[r²SCAN] Sr₂Rh₁₂P₇ [P-3]: Sr 4d partial density of states at the Fermi level per eV per Sr atom = 0.24, Rh 4d partial density of states at the Fermi level per eV per Rh atom = 0.79, P 3p partial density of states at the Fermi level per eV per P atom = 0.30
[r²SCAN] Ca₂CuAl₂ [Immm]: Ca 3d partial density of states at the Fermi level per eV per Ca atom = 0.48, Cu 3d partial density of states at the Fermi level per eV per Cu atom = 0.069, Al 3p partial density of states at the Fermi level per eV per Al atom = 0.39
[r²SCAN] Au₁₃Si₂ [P-1]: Au 5d partial density of states at the Fermi level per eV per Au atom = 0.11, Si 3p partial density of states at the Fermi level per eV per Si atom = 0.54
[r²SCAN] Ti₃GaB₄ [Pmmm]: Ti 3d partial density of states at the Fermi level per eV per Ti atom = 0.61, Ga 4s partial density of states at the Fermi level per eV per Ga atom = 0.010, Ga 4p partial density of states at the Fermi level per eV per Ga atom = 0.15, B 2p partial density of states at the Fermi level per eV per B atom = 0.060